Ti2Mo5CrN8 (P3m1) was studied in r²SCAN, where its density of states within about 0.4 eV of the Fermi energy equals 0.449 states/eV per atom, its degree of spin polarisation around E_F equals 13.41 % and its maximum local spin moment equals 1.038 Bohr magnetons.
La(Sc) in rocksalt scandium monosulphide (Fm-3m) (1 out of 16) was studied in GGA-PBEsol, where its density of states within about 0.4 eV of the Fermi energy equals 0.542 states/eV per atom.
Within HSE, V(Se)⁰ (site 2 of 7) in Mo3Se7TaTe (P3m1) (36-site supercell) is found to have a density of states within about 0.4 eV of the Fermi energy of 0.111 states/eV per atom.
Within r2SCAN+SOC, MnMo5Ru2C4N4 (P-3m1) (far pair) is found to have a density of states within about 0.4 eV of the Fermi energy of 0.559 states/eV per atom.
Within HSE, V(Sr)⁰ in Ag4PdSr (F-43m) (24-site supercell) is found to have a density of states within about 0.4 eV of the Fermi energy of 0.231 states/eV per atom.
Cd(Au) in AuBaGe (P213) (1 out of 8) was studied in r²SCAN, where its density of states within about 0.4 eV of the Fermi energy equals 0.445 states/eV per atom.
Mo(Pt) in Ag3Pt (Pm-3m) (25% Mo-doped) was studied in vdW-DF2 (remark: doubtful: a missing or small moment may come from starting with too little spin, or none), where its density of states within about 0.4 eV of the Fermi energy equals 0.651 states/eV per atom, its total spin magnetic moment of the cell equals 0.000 Bohr magnetons and its maximum local spin moment equals 0.000 Bohr magnetons.
BaSrIrBiO6 (P1) was studied in GGA-PBEsol, where its density of states within about 0.4 eV of the Fermi energy equals 0.478 states/eV per atom, its degree of spin polarisation around E_F equals -31.03 %, its Voigt–Reuss–Hill shear modulus equals 38.29 GPa, its aggregate Young's modulus Y (VRH) equals 104.5 GPa, its highest Γ-point phonon frequency of the simulation cell equals 648.1 cm-1 and its maximum local spin moment equals 0.739 Bohr magnetons.